DFT results

formula; space group; case; theory; result
BiLaO₆Ru₂; #155; at 7.5 GPa; DFT (PBEsol); "lattice parameter a 5.695 Å; lattice parameter c 12.38 Å; mass density 9.256 g cm⁻³; nearest-neighbor distance averaged over all atoms 2.071 Å; average Ru-site bond length (6 nearest neighbors) 2.011 Å"
HgPbSe₂; #187; -; PBE+D3(BJ); "lattice parameter a 4.335 Å; lattice parameter c 16.59 Å; mass density 6.960 g cm⁻³; nearest-neighbor distance averaged over all atoms 2.723 Å; minimum distance from Pb to its nearest neighbors 2.860 Å; maximum distance from Pb to its first-shell neighbors 2.860 Å"
Hf2TiO6; I4/mmm; -; DFT (PBEsol); "lattice parameter a 3.508 Å; lattice parameter c 14.88 Å; mass density 9.083 g cm⁻³; nearest-neighbor distance averaged over all atoms 2.138 Å; minimum distance from Ti to its nearest neighbors 2.119 Å; maximum distance from Ti to its first-shell neighbors 2.119 Å"
GeNi₂Pt₂Si₃; #6; -1.5% strain applied along the [100] axis; DFT (PBE); "lattice parameter a 5.370 Å; b lattice parameter 3.526 Å; lattice parameter c 5.962 Å; mass density 9.772 g cm⁻³; nearest-neighbor distance averaged over all atoms 2.349 Å; minimum distance from Ni to its nearest neighbors 2.322 Å"